[LDA] Rb2TlCO3F [P21/m] (remark: doubtful): hole effective mass (harmonic mean over directions) = 4.180 m_0
[r²SCAN] GeSr2 [Fm-3m, No. 225]: hole effective mass (harmonic mean over directions) = 0.622 m_0
[PBEsol] KLi2PS4 [I-42m, No. 121]: hole effective mass (harmonic mean over directions) = 2.628 m_0, G_VRH = 17.14 GPa, Young's modulus (Voigt–Reuss–Hill average) = 43.44 GPa, elastic constant C11 = 61.11 GPa, elastic constant C12 = 26.91 GPa
[r²SCAN] ordered Ca0.75Sr0.25O [Cmmm, No. 65]: hole effective mass (harmonic mean over directions) = 0.887 m_0
[LDA] Ge3Si2Sn [Imm2, No. 44] (remark: doubtful: the gap is so narrow that the bands may be inverted): hole effective mass (harmonic mean over directions) = 0.066 m_0
[HISS] ZnCdSn2P2As2 [C2]: hole effective mass (harmonic mean over directions) = 0.183 m_0, alloy formation enthalpy from the I212121 parent compounds CdSnPAs and ZnSnPAs = 6.745 meV/atom
[MVS] BaBeCaN2 [Cmcm, No. 63]: hole effective mass (harmonic mean over directions) = 0.710 m_0
[r²SCAN] AgO3P [C2/m, No. 12]: hole effective mass (harmonic mean over directions) = 1.143 m_0
[SOGGA] Ga4S4SeTe [Imm2, No. 44] (remark: doubtful): hole effective mass (harmonic mean over directions) = 1.906 m_0
[HISS] Sr3TaVO8 [R3m] (remark: doubtful): hole effective mass (harmonic mean over directions) = 2.296 m_0
[AM05] GeLu2MgO6 [R-3, No. 148]: hole effective mass (harmonic mean over directions) = 1.973 m_0
[LDA] ordered Ge0.1Si0.9 [I-4, No. 82]: hole effective mass (harmonic mean over directions) = 0.210 m_0
[r2SCAN+rVV10] Mg6O8Ti [Fm-3m, No. 225]: hole effective mass (harmonic mean over directions) = 1.953 m_0
[LDA] AuKS2 [P4/mbm, No. 127]: hole effective mass (harmonic mean over directions) = 2.241 m_0
[r²SCAN] BeZnPbTe3 [Cc]: hole effective mass (harmonic mean over directions) = 0.525 m_0
[r2SCAN+rVV10] S5SnTeW2 [Cm, No. 8]: hole effective mass (harmonic mean over directions) = 0.528 m_0
[r²SCAN] Al3As2P [P3m1]: hole effective mass (harmonic mean over directions) = 0.304 m_0
[r2SCAN+SOC] BaIn2Se3Te [C2, No. 5]: hole effective mass (harmonic mean over directions) = 0.670 m_0, alloy formation enthalpy from the I422 parent compounds BaIn2Te4 and BaIn2Se4 = 11.62 meV/atom
[LDA] BiBrCa4ClP [P2/m, No. 10]: hole effective mass (harmonic mean over directions) = 0.318 m_0, maximum phonon frequency at Γ (simulation cell) = 259.7 cm⁻¹
[PBEsol] CsNO2 [C2]: hole effective mass (harmonic mean over directions) = 3.894 m_0, G_VRH = 3.39 GPa, Young's modulus (Voigt–Reuss–Hill average) = 9.41 GPa, Poisson's ratio νH in the Hill approximation = 0.389, isotropic aggregate VP = 2.469 km/s
[PBEsol] AlCu2InS2Se2 [P1, No. 1]: hole effective mass (harmonic mean over directions) = 0.386 m_0, G_VRH = 28.00 GPa, Young's modulus (Voigt–Reuss–Hill average) = 74.69 GPa, maximum phonon frequency at Γ (simulation cell) = 413.3 cm⁻¹, alloy formation enthalpy from the I-4 parent compounds Cu2InAlS4 and Cu2InAlSe4 = 2.543 meV/atom, Poisson's ratio νH in the Hill approximation = 0.334
[PBEsol] Li2PbS3 [Imm2, No. 44] (remark: doubtful: two programs disagree under PBEsol): hole effective mass (harmonic mean over directions) = 0.785 m_0
[PBEsol] F4K2Pt [P4/mmm, No. 123] (remark: doubtful): hole effective mass (harmonic mean over directions) = 0.901 m_0
[r²SCAN] In2Ga5P7 [I-4m2]: hole effective mass (harmonic mean over directions) = 0.231 m_0